DFT results

With revPBE+D3(BJ), we obtain for a neutral Si-on-Ge antisite in Zn2SiGeAs4 (space group I-4) (40-atom cell, from the pure elements) (remark: doubtful: it includes the strain energy of another functional's geometry) a formation energy E_f of -0.11 eV.

Calculations on a neutral Cd-on-Zn antisite in CdZnSi2O6 (space group R3) (40-atom cell, from the pure elements) with DFT-PBEsol yield a formation energy E_f of 0.80 eV.

With DFT-PBE, we obtain for the Co_Al (q = 0) defect in CoCuAl4 intermetallic (space group P4/mmm) (24-atom supercell, referenced to the pure elements) a formation energy E_f of 0.20 eV.

Calculations on a neutral S vacancy (site 1 of 3) in Cd5ZnS3Se3 (space group P3m1) (48-atom cell, from the pure elements) with r2SCAN+D4 yield a formation energy E_f of 3.12 eV.

With DFT-PBEsol, we obtain for the Se_Te (q = 0) defect (6-fold site) in Sb4Se3Te3 (space group P-1) (30-atom supercell, referenced to the pure elements) a formation energy E_f of -0.33 eV.

With PBE+D3(BJ), we obtain for the Sn_Te (q = 0) defect in Sn2S2SeTe (space group P3m1) ((0001) biaxial strain ε = -0.75% (indexed on the ordered crystal's axes), 24 atoms per cell, elemental reference states) a formation energy E_f of -0.18 eV.

Calculations on a neutral Si vacancy (next to 2 Si and 6 Zr) in ZrSi2 (space group Cmcm) (30-atom cell, Si-rich) with rSCAN (remark: doubtful: it includes the strain energy of another functional's geometry) yield a formation energy E_f of 1.08 eV.

With rSCAN, we obtain for a neutral N interstitial in willemite-II Si3N4 (space group I-43d) (28-atom cell, N-rich) (remark: doubtful: it includes the strain energy of another functional's geometry) a formation energy E_f of 5.21 eV.

With DFT (LDA), we obtain for the V_Ga (q = 0) defect (site 1 of 2) in Ga3AlAs4 (gallium aluminum arsenide) (space group Amm2) (32-atom supercell, referenced to the pure elements) (remark: doubtful: it includes the strain energy of another functional's geometry) a formation energy E_f of 3.61 eV.

With DFT-PBEsol, we obtain for the V_Si (q = 0) defect (site 2 of 5) in SiSn (space group Cm) (supercell size: 30 atoms, chemical potential limit: Sn-rich) a formation energy E_f of 1.89 eV.

Calculations on the V_N (q = 0) defect in Ti4C3N (space group Pm-3m) (32-atom supercell, referenced to the pure elements) with DFT-PBEsol yield a formation energy E_f of 3.13 eV.

With PET-OMAD-S (machine-learned potential), we obtain for a neutral S vacancy in 2H-TaS2 (space group P63/mmc) (24-atom cell, S-rich) (remark: doubtful: it includes the strain energy of another functional's geometry) a formation energy E_f of 3.03 eV.

With DFT (LDA), we obtain for the V_S (q = 0) defect (site 4 of 4) in SiGe3S4Se4 (space group P1) (36-atom supercell, referenced to the pure elements) a formation energy E_f of 1.40 eV.

With PET-OMAD-S (machine-learned potential), we obtain for a neutral Hf vacancy in HfTi3C2N2 (space group Pmm2) (32-atom cell, from the pure elements) a formation energy E_f of 6.15 eV.

Calculations on the Si_i (q = 0) defect in SiGe7 (space group Cmm2) (32-atom supercell at -1% equibiaxial strain parallel to (110), Si-rich growth conditions) with DFT-PBEsol yield a formation energy E_f of 3.61 eV.

With SCAN, we obtain for the Sn_Si (q = 0) defect in SnSiO4 (space group P-421m) (24-atom supercell, referenced to the pure elements) (remark: doubtful: it includes the strain energy of another functional's geometry) a formation energy E_f of 4.05 eV.

Calculations on the V_Cs (q = 0) defect in Cs2NaAlCl6 (cesium sodium aluminum chloride) (space group Fm-3m) (30-atom supercell, referenced to the pure elements) with MACE-MPA-0+D3(BJ) (machine-learned potential) yield a formation energy E_f of 4.98 eV.

Calculations on the V_W (q = 0) defect in WPt intermetallic (space group P4/mmm) (supercell size: 32 atoms, chemical potential limit: W-rich) with LAK (remark: doubtful: it includes the strain energy of another functional's geometry) yield a formation energy E_f of 0.77 eV.

With r2SCAN+D3(BJ), we obtain for the V_Zr (q = 0) defect (site 2 of 3) in HfZr5N6 (hafnium zirconium nitride) (space group C2/m) (24-atom supercell, referenced to the pure elements) (remark: doubtful: it includes the strain energy of another functional's geometry) a formation energy E_f of 2.80 eV.

Calculations on the V_Cd (q = 0) defect in CdPtF6 (cadmium platinum fluoride) (space group R-3) (32-atom supercell, referenced to the pure elements) with DFT (LDA) (remark: doubtful: it includes the strain energy of another functional's geometry) yield a formation energy E_f of 6.25 eV.

With r2SCAN+SOC, we obtain for the W_Ta (q = 0) defect in TaWN2 (tantalum tungsten nitride) (space group Pmm2) (32-atom supercell, referenced to the pure elements) (remark: doubtful: it includes the strain energy of another functional's geometry) a formation energy E_f of 2.44 eV.

With DFT-PBEsol, we obtain for the V_Cl (q = 0) defect in cesium silver indium chloride double perovskite (30-atom supercell, referenced to the pure elements) a formation energy E_f of 2.37 eV.

With DFT (LDA), we obtain for the V_Zn (q = 0) defect (next to 3 Se and 1 Te) in Zn2SeTe (space group P3m1) (36-atom supercell, referenced to the pure elements) (remark: doubtful: it includes the strain energy of another functional's geometry) a formation energy E_f of 2.06 eV.

With PBE+D3(BJ), we obtain for the V_Mo (q = 0) defect in 2H-molybdenum diselenide (supercell size: 24 atoms, chemical potential limit: Mo-rich) a formation energy E_f of 5.26 eV.